Calculated properties

With RPBE ΔSCF on r2SCAN+rVV10 geometries, we obtain for a Cr atom (in C4CrO4; bonded to 4 C, and to 3 Ir of the surface) of reacted Cr(CO)6 (split into C4CrO4 (on Ir), CO2 (with O from the slab, with no bond to the surface) and CO (on Ir)) on Ir(111) with a quarter monolayer of O adsorbed at fcc hollows in a (2×2) pattern (coverage 0.98 × 10¹⁴ cm⁻²) (remark: its lab check passed, but had no case like this; its calibration, in a metal, may not carry over; other products may be lower; less sure for a transition metal in a compound) a Cr 2p3/2 core-level binding energy relative to EF (calibrated against one experimental peak) of 574.12 eV.